Calculated properties

Q: What does r²SCAN+U give for FeCr2Ti3P6O24 (space group No. 1)?
A: The first-neighbor distance r(P–O) is 1.48 angstrom, the first-neighbor distance r(Ti–O) is 1.86 angstrom, the first-neighbor distance r(Fe–O) is 2.00 angstrom and the first-neighbor distance r(Cr–O) is 2.07 angstrom.

Task: estimate the r²SCAN+rVV10 result for ThI2Cl2 (space group No. 12).
Answer: E_form -1.97 eV/atom

Task: estimate the r²SCAN+rVV10 shifted to the HSE06 gap result for ZnCeCsTe3 (space group No. 63).
Answer: real part of the refractive index for E ∥ a at 589 nm 2.54, index of refraction along b at a wavelength of 589 nm 2.38 and refractive index for 589 nm light polarised parallel to the c-axis 2.55

Task: estimate the DFT (r2SCAN) result for YPtAl3 (space group Pnma).
Answer: electronic DOS at the Fermi energy 0.35 per eV per atom

Q: What does DFT (r2SCAN) give for BeCoRb2H6 (space group No. 164)?
A: The volume is 12.7 Å³ per atom.

Task: estimate the DFT (r2SCAN) result for SnAg3I2F6 (space group No. 12).
Answer: first-neighbor distance r(Sn–F) 1.98 angstrom, first-neighbor distance r(Ag–F) 2.49 angstrom and first-neighbor distance r(Ag–I) 2.72 angstrom

Task: estimate the DFT (r2SCAN) result for Sn2InRh3Y3 (space group No. 38).
Answer: electronic density of states N(EF) with SO coupling 0.73 per eV per atom

Q: What does DFT (r2SCAN) give for AgCu2Pd5 (space group No. 139)?
A: The E_form is -0.05 eV/atom.